First-principles data

r2SCAN predicts that NbVN2 [Pmm2] has a DOS within ~0.4 eV of E$_F$ of 0.145 states/eV per atom. PBEsol predicts that a neutral Hf vacancy ($\mathrm{V_{Hf}}$) (site 2 of 2) in Hf$_2$TaNbN$_4$ [#156] (32-atom cell) has a DOS within ~0.4 eV of E$_F$ of 0.304 states/eV per atom. r2SCAN gives Li7Mg [P-6m2] a DOS within ~0.4 eV of E$_F$ of 0.417 states/eV per atom. LDA predicts that HfV$_2$H$_4$ [#88] has a DOS within ~0.4 eV of E$_F$ of 0.495 states/eV per atom. PBE predicts that a neutral Ni vacancy ($\mathrm{V_{Ni}}$) in NiAsSe [#198] (24-atom cell) has a DOS within ~0.4 eV of E$_F$ of 0.443 states/eV per atom. r2SCAN predicts that Pd$_4$Al$_3$Ge [#146] has a DOS within ~0.4 eV of E$_F$ of 0.194 states/eV per atom. AM05 gives Fe3Ag [Pm-3m] a DOS within ~0.4 eV of E$_F$ of 0.989 states/eV per atom, a spin polarization around the Fermi energy of -55.59 % and a largest local magnetic moment (spin contribution) of 2.552 Bohr magnetons. AM05 predicts that Sn substituting for Al (next to 6 Al and 6 Mo) in Ti3Mo3Al2C4 [P3m1] (25% Sn) has a DOS within ~0.4 eV of E$_F$ of 0.460 states/eV per atom. r2SCAN gives TaWN$_2$ [#25] a DOS within ~0.4 eV of E$_F$ of 0.368 states/eV per atom. PW91 gives a neutral Si vacancy (next to 2 Mo, 5 Si, 2 V and 1 W) in VWMo2Si8 [I-4m2] (24-atom cell) a DOS within ~0.4 eV of E$_F$ of 0.462 states/eV per atom. LDA predicts that PdNiGe [#129] has a DOS within ~0.4 eV of E$_F$ of 0.230 states/eV per atom. PBE gives Na-site Zr ($\mathrm{Zr_{Na}}$) in NaGa$_4$ [#139] (1 in 5) a DOS within ~0.4 eV of E$_F$ of 0.268 states/eV per atom. rVV10 predicts that IrO2 [P42/mnm] has a DOS within ~0.4 eV of E$_F$ of 0.473 states/eV per atom. rSCAN predicts that Nb$_6$AlIn [#200] has a DOS within ~0.4 eV of E$_F$ of 1.174 states/eV per atom. PBE predicts that Mo-site W ($\mathrm{W_{Mo}}$) in NbMoCN [#160] (1 in 7) has a DOS within ~0.4 eV of E$_F$ of 0.378 states/eV per atom. revPBE gives Ta substituting for W in α-WB [I41/amd] (25% Ta) a DOS within ~0.4 eV of E$_F$ of 0.290 states/eV per atom. LDA predicts that MoGeSi [#107] has a DOS within ~0.4 eV of E$_F$ of 0.198 states/eV per atom. r2SCAN gives TiHfCN [R3m] a DOS within ~0.4 eV of E$_F$ of 0.271 states/eV per atom. PBEsol predicts that Se-site P ($\mathrm{P_{Se}}$) in a sheet of NbSSe (8.33% P) has a DOS within ~0.4 eV of E$_F$ of 0.674 states/eV per atom. PBEsol predicts that YLuB$_4$C$_4$ [#83] has a DOS within ~0.4 eV of E$_F$ of 0.160 states/eV per atom. SCAN gives P substituting for C in Si3CGe2 [I-4m2] (1 in 5) a DOS within ~0.4 eV of E$_F$ of 0.129 states/eV per atom. PBE predicts that a 2D sheet of TiSSe (remark: doubtful: the average over energy may be far from the value at the Fermi level itself, and can even change the other way) has a DOS within ~0.4 eV of E$_F$ of 0.236 states/eV per atom. PBE gives In-site Si ($\mathrm{Si_{In}}$) (next to 3 P and 1 Sb) in In$_2$PSb [#160] (1 in 14) a DOS within ~0.4 eV of E$_F$ of 0.135 states/eV per atom. MS2 predicts that N-site C ($\mathrm{C_{N}}$) in HfTiBN [#160] (14.3% C) has a DOS within ~0.4 eV of E$_F$ of 0.232 states/eV per atom. SCAN gives YPtSn [F-43m] a DOS within ~0.4 eV of E$_F$ of 0.845 states/eV per atom. PBEsol gives a neutral Al antisite on the Ru site ($\mathrm{Al_{Ru}}$) in RuCuAl$_4$ [#166] (24-atom cell) a DOS within ~0.4 eV of E$_F$ of 0.401 states/eV per atom. WC predicts that WNb3 [Pmmm] (under -0.8% of biaxial strain in the (100) plane ({110} on the underlying cubic axes)) has a DOS within ~0.4 eV of E$_F$ of 0.974 states/eV per atom. revTPSS gives neutral H in an interstitial position ($\mathrm{H_{i}}$) in TiTaMo$_2$Si$_8$ [#21] (24-atom cell) a DOS within ~0.4 eV of E$_F$ of 0.362 states/eV per atom. LDA predicts that Ti$_3$MoSi$_2$C$_6$ [#5] (remark: doubtful: the average over energy may be far from the value at the Fermi level itself, and can even change the other way) has a DOS within ~0.4 eV of E$_F$ of 0.457 states/eV per atom. PBEsol predicts that As substituting for Sn in RuSn2 [I4/mcm] (25% As) has a DOS within ~0.4 eV of E$_F$ of 0.538 states/eV per atom. LDA (VWN) predicts that Zr-site Ta ($\mathrm{Ta_{Zr}}$) in ZrV$_2$ [#141] (under +2.4% of biaxial strain in the (001) plane, 12.5% Ta) has a DOS within ~0.4 eV of E$_F$ of 1.676 states/eV per atom. PBE gives rubidium incorporated on the potassium sublattice in KAu4Sn2 [I4/mcm, No. 140] (1/4 substitution) (remark: doubtful) a DOS within ~0.4 eV of E$_F$ of 0.337 states/eV per atom.